Am1 Ca1 O6 Ra2 in No. 14
functional: r²SCAN
calculated band gap with SOC: 0.58 eV

Au2 Cs6 O1 in No. 14
functional: r²SCAN
calculated band gap with SOC: 0.00 eV

Al1 Ca1 Pt2 Sn1 in No. 129
functional: r²SCAN
calculated band gap with SOC: 0.00 eV

P2 Sb1 Sc6 Se3 in No. 12
functional: r²SCAN
calculated band gap with SOC: 0.00 eV

Ag1 Ge1 Pt5 in No. 123
functional: r²SCAN
calculated band gap with SOC: 0.00 eV

Ni2 Pt5 V1 in No. 55
functional: r²SCAN
calculated band gap with SOC: 0.00 eV

Al1 Cr1 Ir2 in No. 139
functional: r²SCAN
calculated band gap with SOC: 0.00 eV

Fe4 Ge2 Hf1 in No. 136
functional: r²SCAN
calculated band gap with SOC: 0.00 eV

Ca1 Ga1 Sb1 in No. 63
functional: r²SCAN+rVV10
calculated band gap with SOC: 0.00 eV

Ac1 K4 Np3 O12 in No. 12
functional: r²SCAN+U
calculated band gap with SOC: 1.34 eV

Au1 Sb1 Sr1 in No. 187
functional: r²SCAN+rVV10
calculated band gap with SOC: 0.00 eV

Ag1 Cu1 O1 Te1 in No. 129
functional: r²SCAN
calculated band gap with SOC: 0.00 eV

Rh2 Sn2 Sr1 in No. 129
functional: r²SCAN
calculated band gap with SOC: 0.00 eV

Au1 Lu1 Ni4 in No. 216
functional: r²SCAN
calculated band gap with SOC: 0.00 eV

Ir3 Sb4 Sr2 in No. 69
functional: r²SCAN
calculated band gap with SOC: 0.00 eV

Sb1 Se3 Sn1 in No. 11
functional: HSE06
calculated band gap with SOC: 0.00 eV